Computed values

Task: estimate the r2SCAN+rVV10//rev-vdW-DF2 result for the reaction N2* → 2 N* on Al-terminated D023-ZrAl3(110) (remark: the same calculation in rev-vdW-DF2 missed its lab check).
Answer: activation barrier from the adsorbed reactant 0.28 eV and energy of the transition state relative to the gas-phase reactant -0.35 eV

Q: What does optB88-vdW//rev-vdW-DF2 give for decomposition of adsorbed Hf(NH3)F3 to adsorbed HfF3 and adsorbed NH3 on Hf/N-terminated HfN(100) (remark: the same calculation in rev-vdW-DF2 missed its lab check)?
A: The activation barrier from the adsorbed reactant is 0.59 eV.

Task: estimate the optB88-vdW//rev-vdW-DF2 result for CF3C(O)CHC(CF2)OH* dissociating to CF2C(O)CHC(CF3)O* + H* on Al/Cu-terminated η2-CuAl(001) (b < c < a) (remark: the same calculation in rev-vdW-DF2 missed its lab check; the surface itself rearranges).
Answer: activation barrier from the adsorbed reactant 0.73 eV

Q: What does RPBE//rev-vdW-DF2 give for the reaction Rh(Me-amd)(CO)2* → Rh(CO)2* + Me-amd* on Rh(111) precovered with 1.9 Me-amd per nm² (1.57 nm² cell, Me-amd: N,N'-dimethylacetamidinate) (remark: the saddle has no imaginary mode on a rigid slab; the saddle is mainly another motion than the bond's breaking)?
A: The activation barrier from the adsorbed reactant is 0.02 eV and the energy of the transition state relative to the gas-phase reactant is 0.01 eV.